PBEsol gives Mg2YAsO6 [No. 146] (R3 order with 23% unlike pairs) an energy relative to the R3 ordering with 100% unlike pairs of 0.853 meV per atom.

PBE0 predicts that LiSc2BiO6 [R3] (R3 order with 75% unlike pairs) (remark: doubtful: it includes the strain energy of another functional's geometry) has an energy relative to the R3 ordering with 100% unlike pairs of -15.74 meV per atom.

rigid-ion Morse (force field) gives ZnAl2SnO6 [No. 146] (R3 order with 23% unlike pairs) an energy relative to the R3 ordering with 100% unlike pairs of 35.66 meV per atom.

SG4 predicts that NaLiTa2O6 [No. 146] (R3 order with 23% unlike pairs) has an energy relative to the R3 ordering with 100% unlike pairs of 198.0 meV per atom.

HSE06 predicts that Na2ScInCl6 [No. 146] (R3 order with 38% unlike pairs) (remark: doubtful: it includes the strain energy of another functional's geometry) has an energy relative to the R3 ordering with 100% unlike pairs of 6.968 meV per atom.